DFT results

Crystal & Symmetry & System & Functional & H nearest-neighbour distance at the dislocation core (q = +1) [Å] & Löwdin charge on H at the dislocation core in charge state +1 [e] & Distance of the lowest-energy site from the dislocation core centre, charge state +1 [Å] & ΔV/V (Voronoi) of its most favorable site in the clean core (q = +1) [%] \\
\hline
GaN & P6$_3$mc & H_i at a perfect screw dislocation on the basal plane, Burgers vector 1/3⟨11-20⟩, line along ⟨11-20⟩, core structure: shuffle set, in the middle of a six-membered ring, one defect per 12.7 Å of line & r²SCAN & 1.02 & 0.27 & 1.5 & 1.4 \\